Task: estimate the HSE result for neutral hydrogen in an interstitial position in padmaite (PdBiSe) (supercell size: 24 atoms, reference: pure elements) (remark: doubtful: it includes the strain energy of another functional's geometry).
Answer: defect formation energy 0.72 eV

Q: What does r²SCAN give for a neutral Mg vacancy (next to 1 In, 7 Mg and 5 Zn) in Mg3ZnIn (C2/m) (30-atom cell, from the pure elements)?
A: The defect formation energy is 0.63 eV.

Task: estimate the GGA-PBEsol result for the neutral germanium vacancy (next to 2 Co and 2 Ru) in La2Co3RuGe4 (P-4m2) (supercell size: 30 atoms, reference: pure elements).
Answer: defect formation energy 2.98 eV

Task: estimate the r²SCAN result for the neutral yttrium vacancy in Y2Pt2Bi (P4/mbm) (supercell size: 30 atoms, reference: pure elements).
Answer: defect formation energy 4.05 eV

Task: estimate the HSE result for the neutral aluminum vacancy (next to 10 Al and 1 Co) in MnCoAl12 (Amm2) (supercell size: 28 atoms, reference: pure elements) (remark: doubtful: it includes the strain energy of another functional's geometry).
Answer: defect formation energy 0.20 eV

Q: What does HSE give for a neutral P vacancy in CaPt4P2 (P42/mnm) (28-atom cell, from the pure elements) (remark: doubtful: it includes the strain energy of another functional's geometry)?
A: The defect formation energy is 1.69 eV.

Task: estimate the GGA-PBEsol result for a neutral Ga-on-Rh antisite (4-fold site) in Y2Rh3GaGe4 (P-4m2) (30-atom cell, from the pure elements).
Answer: defect formation energy 0.82 eV

Q: What does WC give for a neutral Te vacancy (site 1 of 3) in a sheet of WMoSeTe3 (36-atom cell, from the pure elements) (remark: doubtful: it includes the strain energy of another functional's geometry)?
A: The defect formation energy is 2.72 eV.